{"formula": "LaCuHfS4", "sg": "Imma", "xc": "r2SCAN meta-GGA", "effective mass of electrons [mₑ]": 0.30}
{"formula": "AsCa4OSb", "sg": "I4mm, tetragonal", "case": "+0.8% biaxial strain in the (100) plane", "xc": "r2SCAN meta-GGA", "lowest zone-centre optic mode frequency (negative when imaginary) [1/cm]": 89.26}
{"formula": "F6OsRb", "sg": "R-3m, rhombohedral", "xc": "RS-DDH", "magnetic moment per atom [Bohr magnetons per atom]": 0.38}
{"formula": "BrFr2I3In2", "sg": "Pm, monoclinic", "xc": "mTASK", "remark": "doubtful", "direction-averaged hole mass mh (harmonic mean) [mₑ]": 1.258}